DFT results

In_{P} in InP (indium phosphide) (net magnetization 2 μB (q = 0), 1 μB (q = -1)) was studied in HSE06 + one-dimensional multiphonon theory (remark: from an extrapolated curve; other routes probably dominate; such values missed their lab check badly, and real capture can be far faster), where its σp (direct multiphonon, 450 K, q = -1) equals 4.7e-20 cm², its direct multiphonon rate coefficient for hole capture at T = 300 K into the defect with initial charge q = -1 equals 7.7e-15 cm³/s and its apparent activation energy Eσ for hole capture at charge -1, from the cross-section near 300 K equals 0.29 eV.
A Zn atom (bonded to 4 O; to 6 O without the defect; 2.69 Å from the defect) at an O vacancy (charge 0; the missing O was bonded to 3 Ga and 1 Zn; nearest metals Ga at 1.6 Å, Ga at 1.8 Å, Ga at 2.1 Å, Zn at 2.7 Å and Ga at 3.5 Å) in amorphous gallium zinc oxide with an atomic Ga:Zn ratio of 5:1 was studied in r2SCAN (remark: not checked against measurements; a learned potential made the glass; with the core hole its sign may differ), where its Zn 1s binding energy shift without final-state effects, relative to the Zn average in the defect-free film equals 0.19 eV and its Zn 1s binding energy shift without final-state effects, relative to the same atom in the absence of the defect equals 0.11 eV.
Within PBEsol, the band of the Zr-Cl stretch of Cl bonded to Zr (one mode per cell) at the reacting site after the step Hf-O-H* + ZrCl4 → Hf-O-ZrCl3* + HCl (earlier: HfCl4 binds at O-H and loses Cl as HCl, then H2O replaces the grafted group's Cl with OH, releasing HCl (three times)) on alpha-cristobalite SiO2 (101) surface carrying 4.9 × 10¹⁴ single silanols/cm² (in-plane cell area of 1.6 nm²) (remark: not checked against measurements; the product may have lower forms; less sure, as it couples to atoms that were held) is found to have an out-of-plane IR intensity per cell of 0.5 km/mol.
Mg on Hf's site next to interstitial H in HfO2 (Pca21) (charge -1, C1 symmetry, local vibrational mode: the highest of 2, mainly a stretch of O-H) was studied in HSE06 at r2SCAN's lattice, where its harmonic vibrational frequency equals 3715 1/cm.
Within ωB97X-D3(BJ), the vapor-phase oxidative addition (OA) step RhH(CO)3 + CH3OH → RhH2(CH3O)(CO)3 is found to have a ΔrS(298 K, 1 bar) of -168.3 J/(mol K) and a vibrational zero-point term in ΔrH of 1.2 kJ/mol.
Within HSE06+D3(BJ), a near-interface O dangling bond back-bonded to two Hf for amorphous HfO2 on monolayer MoS2 (distance from interface 1 into the amorphous HfO2: 1.2 Å) (remark: one site in one model; a metastable level; the glass itself may hold the carrier; this method missed its lab check; includes rebonding) is found to have a mass-weighted distortion ΔQ (0/-1) of 9.2 amu^½ Å.
A nearest-neighbor V_{Al}–Y_{Al} pair in AlN (aluminum nitride) (charge -1, spin 1, about Cs symmetry, nucleus: Al with 4 N at 1.78 to 1.92 Å, 3.14 Å from the atom with the most spin, mean of 2 alike) was studied in HSE06, where its ²⁷Al quadrupolar coupling constant equals -6.81 MHz, its asymmetry parameter of the electric-field-gradient (EFG) tensor equals 0.86, its ∫(ρ↑ − ρ↓) dV over the atom's Voronoi cell equals 0.000 electrons, its atomic s spin population ρs (PAW sphere) equals -0.001 electrons, its PAW-sphere p spin population of the atom equals -0.001 electrons and its d-projected spin magnetization within the atom's PAW sphere equals 0.002 electrons.
Within RPBE//rev-vdW-DF2, Cu(CF2C(O)CHC(CF3)O)(cod) adsorbed on Al/Cu-terminated η2-CuAl(001) (axes b < c < a) (cod: 1,5-cyclooctadiene) (remark: the same calculation in rev-vdW-DF2 missed its lab check) is found to have a formation energy referenced to solid Cu and gas-phase CH4, H2O, HF and H2 of 19.90 eV.
Within PBEsol ΔSCF on HSE06 geometries, an O atom (bonded to 2 Si at 1.62 to 1.63 Å with an angle of 147°; 2.3 Å from the defect's centre; 4.5 Å into the amorphous SiO2 from the interface) at an O vacancy (charge 0; 5.6 Å into the amorphous SiO2 from the interface) in a stack of SiO2 on Si0.75Ge0.25(001) strained to Si (remark: atoms' shifts narrowly missed their lab check; one small model of the interface; the alloy is an ordered stand-in) is found to have a ΔEB(O 1s) relative to the same atom in the defect-free system of -0.09 eV, an O 1s chemical shift due to initial-state effects, relative to the same atom in the defect-free system of 0.15 eV and a core-hole screening contribution to the O 1s shift with respect to the same atom in the absence of the defect of -0.24 eV.
Within one-shot HSE06 on r2SCAN+rVV10 orbitals and geometries, a free-standing (001) film of 6 cation layers cut from antipolar orthorhombic (Pbca) ZrO2 (indexed on a 10.1 × 5.3 × 5.1 Å cell, bare, doped with 2 N for O and 1 O vacancy per 53 Å² cell, dopants in the outermost cation layer) (remark: not checked against measurements; includes a lasting rearrangement of the host; the k-mesh can miss a band edge) is found to have an ionization energy of the surface near the dopants of 7.27 eV, an ionization potential on the side away from the dopants of 6.94 eV, a χ (dopant-side surface) of 2.99 eV, an electron affinity (EA) at the face farther from the dopants of 2.66 eV and a computed band gap (counting any surface states) of 4.28 eV.
Within RPBE//r2SCAN+rVV10, the reaction Fe(hfac)3* + 3 H* (on O) → Fe vacancy holding 3 H + Fe(hfac)3(g) at a top Fe atom (originally bonded to 5 O) on bare α-Fe2O3(01-12) (1.35 nm² cell) (remark: not checked against measurements; a state may be metastable; another spin state is close in energy; crowded by its periodic images) is found to have an E_des of the etch product of -1.36 eV.
Au_{Sr} in cubic strontium titanate (Pm-3m) was studied in r2SCAN, where its gold Bader net charge at a total defect charge of +3 equals 1.22 e, its gold Bader net charge at a total defect charge of +2 equals 1.32 e, its gold Bader net charge at a total defect charge of +1 equals 1.10 e and its gold Bader net charge at a total defect charge of -1 equals 0.54 e.
Within PBEsol on HSE06 geometries, Pt on Si's site next to Se on Si's site in diamond cubic Si (Fd-3m) (charge 0, spin 1, about C3v symmetry, nucleus: Se with 3 Si at 2.42 Å and 1 Pt at 2.50 Å, part of the defect, 2.5 Å from the atom with the most spin) (remark: the ground state is unsure; a mean over unlike nuclei or directions; not a gapped ground state in this method; sensitive to the k-mesh; rough, as it's sensitive to the k-mesh; the isotropic part lacks core polarization; in a test radical the isotropic part was over 25% off the all-electron value) is found to have a selenium-77 isotropic hfcc of 406 MHz and a ⁷⁷Se anisotropic HFCC A_dip (A∥ = A_iso + 2A_dip) of 1.30 MHz.
Within PBEsol on r2SCAN geometries, an O vacancy (3.8 Å into the amorphous SiO2 from the electrode's outer plane; nearest its centre are Si at 1.2 Å, Si at 1.4 Å and O at 2.1 Å) in a stack of Ru(0001)/a-SiO2/Ru(0001) stack with 1.1 extra O atoms per nm² (remark: atoms' shifts narrowly missed their lab check; one small model of the interface) is found to have an initial-state O 1s core-electron binding energy shift (ΔCEBE) induced by the defect on one atom lying 3.9 Å from its centre, the higher in value of 2 classes at that radius of -0.02 eV, a defect-induced initial-state Si 2p CLS of a single atom at 4.0 Å from the centre of the defect of 0.10 eV, a defect-induced initial-state Si 2p CLS of a single atom at 4.1 Å from the centre of the defect of -0.02 eV and a defect-induced initial-state Si 2p CLS of a single atom at 4.2 Å from the centre of the defect of -0.02 eV.
Within ωB97X-D3(BJ), gaseous Co((CH3)3CNH)(CO)3 (remark: a ground state's spin is unsure) is found to have a magnitude of the dipole moment of 0.27 D.
The ligand transfer F* + Zn(C2H5)2 → C2H5* + ZnF(C2H5), which hands C2H5 to a top Al atom (originally bonded to 2 O and 2 F) on fluorinated α-Al2O3(0001), with 10.2 F per nm² (1.37 nm² cell) was studied in ωB97M-V//r2SCAN+rVV10 (remark: not checked against measurements; the starting site has a lower form), where its energy of the most stable bound configuration located relative to reactants at infinite separation equals -1.56 eV and its reaction energy from the most stable bound state found to the separated products equals 1.94 eV.
Within rev-vdW-DF2, AlH(CH3)2 adsorbed on Al-terminated γ-TiAl(110) precovered with 4.4 N(CH3)2 per nm² (1.37 nm² cell) (remark: the layer rearranges into a higher form than its reference, and a lower one may exist; an adsorbed state may be short-lived) is found to have a net adsorbate charge (Bader partitioning of the electron density) of -0.74 e, a change in work function due to adsorption of 0.00 eV and a highest unscaled harmonic adsorbate frequency ω_max of 2999 1/cm.
A surface Ru atom (bonded to H and 9 Ru, and to C and Si of the adsorbate; 0.1 Å above the adsorbate-free surface's top heavy atom; one of 2 alike) beside the adsorbed product of the step SiMe3(NMe2) → SiMe3* + NMe2* on clean Ru(0001) surface (0.99 nm⁻² coverage) was studied in r2SCAN+rVV10 (remark: the product may have lower forms), where its bonded Ru–H distance equals 2.05 Å, its shortest Ru–Ru bond length equals 2.63 Å, its longest Ru–Ru bond length equals 2.75 Å, its d(Ru–C_ads) equals 2.51 Å and its d(Ru–Si_ads) equals 2.66 Å.
The etch step (*Ge)2(*GeH)GeF + HF(g) + NH3(g) → (*Ge)2GeF2 + *GeH2 + NH3(g) (HF breaking the Ge-Ge dimer bond, with NH3 as the proton's relay) on Ge(100)-(2×1), with one H on each dimer atom (1.28 nm² cell) was studied in transition-state theory on rev-vdW-DF2//r2SCAN+rVV10 (remark: r2SCAN+rVV10 missed its lab check on barriers), where its log₁₀[k(25 °C)/s⁻¹] for reaction from the adsorbed complex equals -1.1 and its log₁₀[k(250 °C)/s⁻¹] for reaction from the adsorbed complex equals 5.0.
Within rev-vdW-DF2, an ordered monolayer of the phosphonic acid C7H9O3P (R-PO(OH)2 → RPO3H* + ½ H2, R = benzyl) on bare Ag(111) surface (3.97 molecules/nm², 2 per cell) (remark: not checked against measurements) is found to have a monolayer formation energy per molecule from the uncoated substrate and the vapor (negative values favorable) of -1.46 eV, a reaction energy per unit area relative to the uncoated surface and gas-phase molecules (negative = favorable) of -5.8 eV/nm² and a work function of the bare surface of 4.80 eV.
H_i near the SiO2/Si(001) interface in model 3 (1.3 Å deep in the amorphous SiO2 measured from interface #1, number of Si bonds 1 for charge +1 e and 1 for charge -1 e) was studied in r2SCAN (remark: one site in one model; one charge is only metastable; its rebonding leaves an atom further out short of a bond; the same calculation in HSE06 missed its lab check), where its (+1/-1) charge transition level above the Si VBM equals 1.03 eV.
A Ga atom (bonded to 4 O at 1.79 to 1.99 Å) in amorphous In-Ga-Zn-O (In:Ga:Zn = 2:3:1) (quenched structure 6, no defects) was studied in LAK on r2SCAN geometries (remark: such values missed their lab check; a learned potential made the glass; the sign means little, as η is near 1), where its C_Q(⁷¹Ga) equals -19.4 MHz.
La_{i} in CaF2 (calcium fluoride) (Fm-3m) (in the most stable geometry along its diffusion pathway) was studied in r2SCAN (remark: not checked against measurements), where its trace of the relaxation volume tensor for q = +3, EF at the VBM equals 40.7 Å³ and its relaxation volume ΔV_rel of the +3 charge state, Fermi energy at the conduction band edge equals 73.0 Å³.
wurtzite Al0.75Sc0.25N doped with Si (6.25% of cation sites), charge-compensated by cation vacancies (2.08% of cation sites) ((0001) thin film, in-plane biaxial strain +3%, one Al32Sc12Si3N48 quasirandom supercell, homogeneous ferroelectric switching along the path through the planar h-BN-like configuration) was studied in LDA (remark: the same calculation in r2SCAN+rVV10 missed its lab check; real films switch at far lower fields), where its intrinsic switching field from the maximum slope of the energy path, forward equals 10.5 MV/cm and its Ec (intrinsic, max. path slope, backward) equals 10.6 MV/cm.
Within r2SCAN, Zn2SnO4 (P4122), with 12.5% of Zn replaced by Zr (3.1 × 10^21 cm^-3) (ordered array of neutral impurities, 4 nearest-neighbor O, pure host's r2SCAN lattice, local symmetry 1, spin-orbit coupling neglected) (remark: not checked against measurements; the host is distorted throughout the cell; another form is close in energy, and other methods may prefer it; one dopant per cell can't show mixed charge states) is found to have a number of free carriers each dopant contributes to the host bands of 0.00.
Within r2SCAN, an extra H atom in amorphous Ru70Ta30 (in one cell, at the highest saddle of the easiest endless path, with nearby atoms Ru 1.70, Ru 1.76, Ta 1.98 Å away) (remark: a learned potential made the glass) is found to have an imaginary wavenumber of H with the host held fixed, lowest of its three modes of 549 1/cm, a middle of the three H normal-mode frequencies in a rigid host of 1246 1/cm and a ν_max of the three H modes (host fixed) of 1706 1/cm.
MgCp2 adsorbed on bare cubic TaN(100), distorted (not dissociated, surface concentration 0.65E14 cm-2) was studied in r2SCAN+rVV10 (remark: partly dissociated, with a bond stretched by over 18%; the thin slab distorts; the surface is metastable, as it has a lower form), where its Bader net charge on the adsorbed molecule or its fragments equals -0.71 e and its adsorbate-induced work function change equals -0.23 eV.
Cl_{i} in ZnMgSe2 (P-4m2) (ordered alloy, under the most favorable growth conditions for the defect, Δμ_Cl = -1.9 eV relative to the elemental phase) was studied in r2SCAN+rVV10 with HSE06 band edges (remark: a lower state may be missing; the guest may have taken a host atom's site; not checked against measurements), where its formation energy (charge +1, Fermi level at VBM) equals 1.01 eV.
Within ωB97M-V/SMD//B3LYP-D4, Ge–N bond cleavage in GeF3-NHGe(OH)3 (a cluster model of an oxidized germanium nitride surface) by HF2⁻ in aqueous solution (3 extra explicit H2O, [etchant] = 1 M, associative pathway) (remark: this method missed its lab check) is found to have a largest free energy barrier at 25 °C measured from the reactants or any preceding minimum of 48.1 kJ/mol and a log10 of the per-bond transition state theory rate in s⁻¹ at 25 °C in 1 M etchant of 4.4.
P on Si's site next to a vacancy of C in 4H-SiC (P63mc) (on the hexagonal site of Si and the quasi-cubic site of C, net spin 1 μB at charge 0 and 0 μB at charge -1) was studied in DD-r2SCAN (remark: such values missed their lab check), where its Eem^vert (e⁻ capture, initial q = 0) equals 0.32 eV, its E_abs for electron photoemission to the conduction band from q = -1 (vertical) equals 1.48 eV, its Eem for hole capture at q = -1 (vertical, if radiative) equals 2.02 eV and its E_abs for hole photoemission to the valence band from q = 0 (vertical) equals 3.18 eV.
the reaction Ni(Me-amd)2* → Ni(CH3NC(CH3)NCH2)(Me-amd)* + H* on Ni/Si-terminated NiSi(111) precovered with 2.6 N(CH3)2 per nm² (1.54 nm² cell, Me-amd: N,N'-dimethylacetamidinate) was studied in harmonic transition-state theory on rev-vdW-DF2 (remark: this method missed its lab check on clean surfaces' barriers; the surface itself rearranges; the layer rearranges into a higher form than its reference, and a lower one may exist; only an estimate, as no saddle converged; may be too fast, as any rise to the separated fragments isn't counted), where its log10 of the unblocked reaction probability per gas-surface encounter at 300 °C (no blocking by the layer) equals 0.0.
Within LAK on r2SCAN geometries, an O atom (bonded to 3 In and 1 Zn at 1.96 to 2.50 Å) in amorphous In-Ga-Zn oxide (In:Ga:Zn = 2:1:2) (defect-free, quenched sample 7) (remark: such values missed their lab check; a learned potential made the glass; the sign means little, as η is near 1) is found to have a C_Q (e²qQ/h) of ¹⁷O of -1.14 MHz.